Computed values

Calculations on an In atom (neighbours O at 2.06, 2.12, 2.13 and 2.19 Å; H at 1.86 Å; nearest metal In at 3.16 Å; 1.86 Å from the defect) at interstitial H (charge -1; as H on metal; nearest metals In at 1.9 Å, In at 2.2 Å, Ga at 2.6 Å, Ga at 2.6 Å and Zn at 2.8 Å) in amorphous InGaZnO4 with r2SCAN (remark: such values missed their lab check, which had only other elements; a learned potential made the glass; usually not the lowest form at this charge) yield a quadrupole coupling C_Q of ¹¹⁵In of -187 MHz and a field-gradient asymmetry η of 0.78.
With transition-state theory on r2SCAN+rVV10, we obtain for the reaction [C2F3O2]* + MoO2Cl2 → Cl* + [C2F3O2]MoO2Cl at a full inhibitor layer of CF3COOH (bound by CF3COOH + OH* → C2O2F3* + H2O; 3.4 per nm²) on amorphous SiO2 with 4.1 OH per 100 Å² of surface (1.45 nm² cell, gas at 10 Pa) (remark: not checked against measurements; one patch of a glass that a learned potential made; the slab has a lower form; with estimated vibrations) a log10 of the net rate per site in s⁻¹, ignoring competing reactions (250 °C) of -13.5, a log10 of the net rate per site in s⁻¹, ignoring competing reactions (400 °C) of -10.7 and a log10 of the net rate per site in s⁻¹, ignoring competing reactions (550 °C) of -8.9.